Computed values

Mg2 O1 Sc6 (Fm-3m), (001) in-plane biaxial strain of -2.4% by r²SCAN -> ρ 3.031 g/cm^3, mean nearest-neighbour (NN) spacing 2.420 Å, minimum first-shell coordination distance d_min of Mg 3.140 Å, longest Mg bond length in the first coordination shell 3.214 Å, out-of-plane strain normal to (001) 2.190 %
Ta5Ag3 (C2/m), -0.8% biaxial strain in the (010) plane by EAM (force field) -> cell volume per atom 18 Å³/atom